According to RPBE, a regular Si-O bond near the interface of HfO2/SiO2 on Si(110) (1.0 Å into the amorphous SiO2 from interface 1, the upper (110) face of Si against SiO2, total charge 0, reaction: among the atoms of Si-O + H2O, a step that breaks O-H and forms O-H, O-Hf and Si-O) (remark: one path at one site in one model; a more direct path may be much lower; may include a change elsewhere in the stack; not checked against measurements) has an E_TS − E(site⁰) − E(H2O, gas) of 1.65 eV.